First-principles data

We ran harmonic transition-state theory on rev-vdW-DF2 on the reaction Ru(cyclo[C(C(CH3)2)CHCHC(CH3)CHCH])(chd)* → Ru(chd)* + cyclo[C(C(CH3)2)CHCHC(CH3)CHCH]* on Ru(10-11) (chd: 1,3-cyclohexadiene) (remark: this method missed its lab check on barriers; an adsorbate's ring lies on the surface, and has nearly left its metal; the saddle has no imaginary mode on a rigid slab; the barrier may be too low, as DFT didn't follow the whole path) and found that its log10 of the forward rate constant in s⁻¹ (200 °C) is 6.2, its log10 of the forward rate constant in s⁻¹ (300 °C) is 7.3 and its log10 of the backward rate constant in s⁻¹ (300 °C, per site at unit coverages) is 3.3. We ran HSE06-D3(BJ)//r²SCAN+rVV10 on the reaction AsH2C(CH3)3(g) → AsHC(CH3)3* + H* (dissociative adsorption; AsHC(CH3)3 goes to the In atom and H to the P atom) at two top atoms that face each other across a trough (bare In and bare P) on pristine (110) facet of InP (calculated in a cell of 1.47 square nanometers) (remark: not checked against measurements) and found that its adsorption energy before reaction (negative if bound) is -1.23 eV and its reaction energy (from the separated reactants to the product) is -1.03 eV. We ran ωB97M-V/C-PCM//B3LYP-D4 with no outer waters on the reaction of aqueous Ge(OH)4 with C7H6O3 to form Ge(C7H5O3)(OH)3(H2O) (ligand, in any protonation state: salicylate) (remark: not checked against measurements, and ωB97M-V/SMD's mean absolute error on binding constants is 9.3 log units) and found that its log10 of the equilibrium constant at 25 °C is -5.2. When antipolar orthorhombic Hf0.5Zr0.5O2 (Pbca) with 3.12 cat.% Al, 3.12 cat.% Sc and charge-compensating oxygen vacancies (1.56% of O sites) (no applied stress, one SQS realization with cell contents Hf15Zr15AlScO63) is calculated with DFT (r2SCAN) (remark: not checked against measurements), the shortest edge of the pseudocubic cell is 5.020 Å, the middle edge of the pseudocubic cell is 5.078 Å and the longest edge of the pseudocubic cell is 5.232 Å. We ran RPBE//rev-vdW-DF2 on C2H4* → CH2CH* + H* on η2-CuAl(001) (Al/Cu-terminated, axis convention b < c < a) and found that its activation barrier from the adsorbed reactant is 1.41 eV and its energy of the transition state relative to the gas-phase reactant is 0.60 eV. We ran r²SCAN+rVV10 on one Ne atom in amorphous Sc2O3 (remark: not checked against measurements; a learned potential made the glass; in some cells one of the path's saddles is unconfirmed, so the barrier may be too low, or a lower path may be missing, or the gas only turns or shifts at the saddle) and found that its barrier to permeation (highest point of the easiest path through the glass, relative to the free gas, median over 5 cells) is 2.58 eV, its barrier to permeation with zero-point energy (highest point of the easiest path through the glass, relative to the free gas, median over 5 cells) is 2.62 eV, its barrier to diffusion (highest point of the easiest path through the glass, relative to the lowest site, median over 5 cells) is 1.79 eV and its barrier to diffusion with zero-point energy (highest point of the easiest path through the glass, relative to the lowest site, median over 5 cells) is 1.80 eV. When the gas-phase reaction between AlCl3 and GeH3 yielding AlCl2 and GeH3Cl by abstraction is calculated with PW6B95-D3(BJ)//ωB97X-D3(BJ), the reaction enthalpy at 298 K is 67.3 kJ/mol. We ran hybrid DFT (HSE06) on near-interface N_O in an a-SiO2/a-InGaZnO4 stack (5.5 Å into the amorphous SiO2 from interface 1, at a site bonded to 2 Si, Fermi level at the VBM of amorphous InGaZnO4, against N2 molecules and O2 molecules) (remark: one site in one model; not checked against measurements) and found that its formation energy (charge +1) is 4.26 eV, its formation energy (charge 0) is 5.38 eV and its formation energy (charge -1) is 8.24 eV. When a magnesium–zinc defect pair (Mg_In–Zn_In) in cubic indium(III) oxide (S = 1/2 center of charge -1 and roughly C1 symmetry, on one In site coordinated by 6 O at 2.18 Å on average and another by 6 O at 2.19 Å on average) is calculated with PBEsol on HSE06 geometries (remark: this charge is never the stable one), the net spin on all the In atoms is -0.01 electrons, the net spin on all the Mg atoms is 0.00 electrons, the net spin on all the O atoms is 1.00 electrons and the net spin on all the Zn atoms is 0.02 electrons. We ran r²SCAN+rVV10 on a vacuum-separated ZrO2 (100) slab containing 6 cation planes and constructed from the non-centrosymmetric orthorhombic structure (space group Pca2_1) (polarization along c, 1×2 supercell, unpassivated, 1 Hf on Zr sites per 51 Å², in the surface cation layer) (remark: not checked against measurements; the doped film is only metastable) and found that its solution energy (taking up monoclinic HfO2 and giving off monoclinic ZrO2) is 0.112 eV per Hf and its change on doping in the vacuum-level step (face near the dopants minus far face) is 0.05 eV. We ran LAK with a full core hole on r²SCAN geometries on an O atom (neighbours Zn at 2.00 Å (which has 4 O), In at 2.05 Å (5 O), In at 2.14 Å (5 O), Zn at 2.18 Å (4 O)) in low-density amorphous InGaZnO4 (5.24 g/cm³) (undefected host, quenched structure no. 8, broadening width 1 eV, energies corrected to reproduce the experimental peak in ZnO) (remark: not checked against measurements; a learned potential made the glass) and found that its peak cross-section of the O K-edge absorption (1st of 3 peaks) is 0.89 Mb, its peak cross-section of the O K-edge absorption (2nd of 3 peaks) is 0.85 Mb and its peak cross-section of the O K-edge absorption (3rd of 3 peaks) is 0.35 Mb. We ran r²SCAN on r²SCAN+rVV10 geometries on a surface Hf atom (bonded to 5 O and 2 F, and to N of the adsorbate; 1.3 Å below the adsorbate-free surface's top heavy atom) beside intact adsorbed N2H4 on monoclinic HfO2 with a fluorinated (001) face carrying bridging fluorine at an areal density of 7.6 nm⁻² (surface coverage 0.95 nm⁻²) (remark: one of several forms of this termination; the surface is metastable, as it has a lower form) and found that its Bader charge of Hf (ground state) is 2.68 e and its Bader charge of Hf (with the core hole, counting its charge) is 2.83 e.